Simulation summary

orthorhombic SmTeBr (Pnma); r2SCAN, at 300 K with vibrations; equilibrium volume at room temperature (r2SCAN + phonons) 28.97 Å^3/atom